Task: estimate the optB88-vdW//PBE0-D3(BJ) result for the gas-phase reaction cyclo[CH(CH3)CH2CH2CH2CH2CH2] → cyclo[CH(CH3)CH2CH2CHCHCH2] + H2 (remark: not checked against measurements).
Answer: reaction enthalpy Δ_rH at T = 298 K 105.1 kJ/mol

Q: What does scalar-relativistic r²SCAN give for an isolated pair of neutral Cl and Tc atoms (lowest electronic state found)?
A: The HOMO energy at 0.25 Å is -4.84 eV, the HOMO energy at 0.3 Å is -5.06 eV, the HOMO energy at 0.35 Å is -5.21 eV, the HOMO energy at 0.4 Å is -5.24 eV, the HOMO energy at 0.45 Å is -5.04 eV and the HOMO energy at 0.5 Å is -4.70 eV.